[r²SCAN+rVV10] ordered Ga1.5Al0.5O3 (R3, no. 146), Ga-site Sn (Sn_Ga) (site 1 of 3), on 1 of 12 sublattice sites: substitution energy = 3.46 eV
[PBEsol] Cr2CuSe4 (I41/amd, no. 141), Cu-site Ag (Ag_Cu), on 1 of 4 sublattice sites: substitution energy = 0.50 eV
[revTPSS] Al2AsSb (P-4m2), Sn substituting for Sb, 1 in 8 (remark: doubtful: it includes the strain energy of another functional's geometry): substitution energy = 1.36 eV
[PET-OMAD-S (machine-learned potential)] CCdSiTe (P3m1, no. 156), Si-site Ga (Ga_Si), on 1 of 9 sublattice sites: substitution energy = -0.14 eV